{"compound": "monoclinic ordered Mg0.125Hg0.375Zn0.5S", "space_group": "Pm", "system": "uniaxial [100] strain of +0.75%", "method": "SevenNet-0 (machine-learned potential)", "V/N [Å³/atom]": 23.1}